First-principles data

At the DFT-PBE level, the (10-10) hexagonal iron(II) selenide surface (P6<sub>3</sub>mc) (6.8 Å slab) (remark: not the ground state) shows a surface energy σ of -0.44 J m⁻².

According to MS2, a Zn-on-Al substitution in B2 AlRh (Pm-3m) (1 of 16 replaced) (remark: doubtful) has a density of states within about 0.4 eV of the Fermi energy of 0.223 states/eV per atom.

At the DFT-PBEsol level, a neutral O vacancy (5-fold site) in orthorhombic perovskite potassium niobium oxide (30-atom supercell, elemental reference states) (remark: doubtful: it relaxed to a cell whose proportions differ from the given one's by over 8%) shows an energy of formation of 5.44 eV.

According to DFT-r2SCAN, LiPt2 (Fd-3m) (remark: doubtful) has a density of states within about 0.4 eV of the Fermi energy of 0.358 states/eV per atom.